Computed values

We ran optB88-vdW//r²SCAN+rVV10 on the reaction [C2H3O2]* + Zr(NMe2)4 → NMe2* + [C2H3O2]Zr(NMe2)3 (Zr(NMe2)4 = tetrakis(dimethylamido)zirconium) at a full inhibitor layer of acetic acid (bound by AcOH + OH* → C2H3O2* + H2O; 3.4 per nm²) on amorphous SiO2 with 4.1 OH per nm² (1.45 nm² cell) (remark: not checked against measurements; from a constrained structure, not a true saddle; one patch of a glass that a learned potential made; the slab has a lower form) and found that its transition-state energy referenced to the reactants at infinite separation is -1.03 eV and its transition-state energy relative to the adsorbed state is 0.27 eV.